Simulation summary

Crystal & Space group & System & Theory & Result \\
\hline
Hg$_{3}$ZnSe$_{2}$Te$_{2}$ & No. 156 & - & MACE-MPA-0+D3(BJ) (machine-learned potential) & shear modulus (Hill average) 12.39 GPa; Young's modulus (Hill average) 33.95 GPa; elastic constant C11 60.17 GPa; elastic constant C12 38.21 GPa; elastic constant C13 30.50 GPa; elastic constant C33 74.90 GPa \\
ScCo$_{2}$AlGa & No. 65 & 1/1 SL & PET-OMat-S (machine-learned potential) & shear modulus (Hill average) 33.74 GPa; Young's modulus (Hill average) 92.27 GPa; Poisson's ratio (Hill average) 0.367; longitudinal speed of sound in a polycrystal 5.351 km/s; transverse speed of sound in a polycrystal 2.451 km/s; elastic Debye temperature 330.9 K \\
TaRh$_{2}$Ni & No. 38 & - & PET-OMat-S (machine-learned potential) & shear modulus (Hill average) 102.5 GPa; Young's modulus (Hill average) 269.1 GPa; Poisson's ratio (Hill average) 0.313; longitudinal speed of sound in a polycrystal 5.341 km/s; transverse speed of sound in a polycrystal 2.788 km/s; elastic Debye temperature 385.1 K \\
Hf$_{2}$CoNi & No. 11 & - & MACE-MPA-0 (machine-learned potential) & shear modulus (Hill average) 45.75 GPa; Young's modulus (Hill average) 123.8 GPa; Poisson's ratio (Hill average) 0.353; longitudinal speed of sound in a polycrystal 4.066 km/s; transverse speed of sound in a polycrystal 1.936 km/s; elastic Debye temperature 256.6 K \\